First-principles data

Crystal; Case; Functional; Remark; Result
α-cristobalite SiO2(101) with 4.9 single silanols per nm²; "band of the bend of CH bonded to two C and Ru (the 8th highest in wavenumber of 8 such; 2 modes per cell) at the reacting site after the step Ru(chd)(CO)3 → Ru(chd)(CO)2* + CO (chd = 1,3-cyclohexadiene), 1.6 nm² cell"; GGA-PBEsol; "such values missed their lab check in r2SCAN+rVV10; the product may have lower forms"; harmonic wavenumber (intensity-weighted mean) 821 cm-1
bare Si(100), with buckled dimers (p(2×2)); "band of the Hf-N stretch of N bonded to two C and Hf (mixed with the rock of CH3 bonded to N; symmetric N-C stretch of CH3 bonded to N; the higher in wavenumber of 2 such; one mode per cell) at the reacting site after the step HfCp(NMe2)3 → Hf(C5H5)(NMe2)2* + NMe2*, 1.2 nm² cell"; r2SCAN+rVV10; the product may have lower forms; "harmonic wavenumber 542 cm-1; harmonic wavenumber with D in place of H 475 cm-1"